ZrSi64 (P-43m) was studied in r²SCAN, where its bulk modulus equals 96 GPa. Within r2SCAN+rVV10 shifted to the HSE06 gap, C2H4N4 (Cc) is found to have a photon energy at which the direct absorption coefficient reaches 1 μm⁻¹ of 6.77 eV, a computed energy difference ΔE (absorption onset minus band gap) of 0.00 eV, a photon energy at which the direct absorption coefficient reaches 10 μm⁻¹ of 6.81 eV, a direct absorption coefficient at 589 nm of 0.00 per μm and a maximum theoretical PV efficiency for a 0.5-micrometer-thick absorber (direct absorption only) of 0.0 %. Sn2ScCsF8 (P-1) was studied in r2SCAN shifted to the HSE06 gap, where its refractive index for 589 nm light polarised at an angle of 41° to the b-axis equals 1.60, its refractive index n at 46° from [100] (λ = 589 nm) equals 1.66 and its n (λ = 589 nm, E nearly ⊥ ab) equals 1.83. AmLi2SiO4 (I-42m) was studied in r²SCAN, where its magnetic polarization J equals 0.91 T. Within r²SCAN, TaHf3C4 (Cmmm) is found to have an E_f of -1.0 eV/atom. Mn3GeO6 (R3) was studied in r2SCAN+U, where its shear modulus G equals 72.0 GPa, its modulus of elasticity in tension equals 191 GPa, its Poisson's coefficient ν equals 0.32, its mass density equals 5.33 g/cm3, its bulk modulus B equals 179 GPa and its universal anisotropy index A^U equals 0.53. Y2In3Al3 (Pmmm) was studied in r²SCAN, where its In–Al nearest-neighbor distance equals 3.05 Å and its Y–Al nearest-neighbor distance equals 3.09 Å. OsNi2Li3O6 (C2/m) was studied in HSE, where its computed direct gap Eg^dir equals 2.61 eV. Within r2SCAN+U, FeLa2GeO6 (P-1) is found to have a C11 of 249 GPa, a C12 of 119 GPa, a C13 of 124 GPa, a C22 of 228 GPa, a C23 of 141 GPa and a C33 of 262 GPa. Within r2SCAN+rVV10, NpAg2SrCl8 (P-1) is found to have a net magnetic moment μ of 0.2 μB/atom. Within r²SCAN, Ti4GeN2S (P-6m2) (remark: metallic, and in good metals electrons carry most of the heat) is found to have a K/G of 1.64, a longitudinal sound velocity of 7.86 km/s, a transverse speed of sound of 4.56 km/s, an average acoustic velocity of 5.06 km/s, a Debye characteristic temperature of 649 K and a minimal lattice thermal conductivity (k_min) of 1.8 W/m·K. InSb2Te4 (Cmcm) was studied in r2SCAN+rVV10, where its unscreened Drude ħω_p equals 2.72 eV, its minimum unscreened plasma energy over polarizations equals 1.82 eV, its ħω of the lowest plasmon equals 15.22 eV, its αs (opaque sample) equals 36 %, its T_lum (film thickness 10 nm) equals 12 % and its width of the photon-energy range with hyperbolic dispersion equals 0.00 eV. Within r²SCAN, Zr4BN2 (Cmcm) is found to have a Zr–N nearest-neighbor distance of 2.24 Å and a Zr–B nearest-neighbor distance of 2.41 Å. AlSc3Li4Se8 (R-3m) was studied in r²SCAN, where its in-plane (ab) hole effective mass equals 0.40 m_0 and its c-axis hole effective mass equals 3.8 m_0. AlBiSrS4 (P2_1/m) was studied in r2SCAN+rVV10, where its effective electron mass in the b direction equals 0.46 m_0, its electron effective mass in a direction tilted 7 degrees from the perpendicular to the ab plane equals 0.95 m_0 and its me* at 7° from a equals 2.6 m_0. Within r²SCAN, Ag3Rb2FrP2 (R-3m) is found to have a r²SCAN energy gap without spin-orbit interaction of 1.53 eV. CuPt4Ba2Sb3 (P-4m2) was studied in r²SCAN, where its N(EF) including spin-orbit coupling equals 0.43 per eV per atom. Within r²SCAN, MgNbFeIr (F-43m) is found to have a TN of 468 K, a mean-field estimate of the ordering temperature of 654 K, a paramagnetic Curie temperature θp of -571 K, a magnon energy bandwidth of 268 meV and a speed of the fastest magnons of 91 km/s. Ho3Li4SbSe8 (R-3m) was studied in r²SCAN, where its in-plane (ab) hole effective mass equals 0.50 m_0 and its c-axis hole effective mass equals 0.94 m_0. Within r²SCAN, Sr2Mg6Zn (C2/m) is found to have an optical absorption per unit volume of a small spherical particle in water between 400 and 700 nm of 21 μm²/μm³ and an optical absorption per unit volume of a small spherical particle in water between 700 and 1350 nm of 3.2 μm²/μm³. Within r²SCAN, Ba8Sr2Ag (C2/m) is found to have a shear modulus G of 5.7 GPa, a modulus of elasticity in tension of 14.3 GPa, a Poisson's coefficient ν of 0.25, a mass density of 3.42 g/cm3, a bulk modulus B of 9.6 GPa and a universal anisotropy index A^U of 1.1. Within r²SCAN, RuEuCa2O6 (Pc) is found to have an occupation n_5d per Eu atom of 1.1, an occupied Eu 5d band center relative to the valence band maximum of -3.09 eV, an occupation n_4f per Eu atom of 6.3, an occupied Eu 4f band center relative to the valence band maximum of -1.03 eV, an occupation n_4d per Ru atom of 5.5 and an occupied Ru 4d band center relative to the valence band maximum of -4.23 eV. MgY2Ca (P4mm) was studied in r²SCAN, where its occupation n_4d per Y atom equals 2.2 and its normalized first moment of the occupied Y 4d projected density of states about EF equals -0.92 eV. Within r²SCAN, Ti3Ca2O8 (P6_3mc) is found to have an E_f of -3.3 eV/atom. Within r²SCAN, AlMoP (I4mm) is found to have a 450 nm reflectance of 55 %, a 550 nm reflectance of 54 %, a 633 nm reflectance of 51 % and a 650 nm reflectance of 50 %. PuMgF6 (Fm-3m) was studied in HSE, where its computed bandgap equals 3.9 eV. Within r²SCAN, Al2Au4AgMg (R-3m) is found to have a Vzz(Mg) of -0.22 ×10²¹ V/m², a quadrupole asymmetry parameter for magnesium of 0.00, an abs(CQ) for Mg of 1.07 MHz, a frequency of the uppermost Mg NQR line of 0.322 MHz, a Vzz(Ag) of 0.74 ×10²¹ V/m² and a quadrupole asymmetry parameter for silver of 0.00. Within r²SCAN, Zn12Pt7Ba2 (P-6) is found to have a density of states at the Fermi level of 0.33 per eV per atom. Ba2Sb3 (P2_1/c) was studied in r2SCAN with spin–orbit coupling, where its r²SCAN energy gap with spin-orbit interaction equals 0.51 eV. vacancy-ordered double perovskite Rb2PdCl6 (Fm-3m) was studied in r2SCAN+rVV10, where its VB1–VB2 splitting equals 0.00 eV. Ti4CSe5 (C2/m) was studied in r²SCAN, where its computed bandgap equals 0.0 eV. Co6OF11 (Amm2) was studied in r2SCAN+U, where its K/G equals 3.67, its longitudinal sound velocity equals 5.95 km/s, its transverse speed of sound equals 2.66 km/s, its average acoustic velocity equals 3.00 km/s, its Debye characteristic temperature equals 396 K and its minimal lattice thermal conductivity (k_min) equals 1.2 W/m·K.